First-principles data

At the HSE06+D3 level, an isolated sheet of 16H polytype of cadmium iodide (space group P63mc) (2-layer) shows a cleaving energy of 0.14 J/m^2.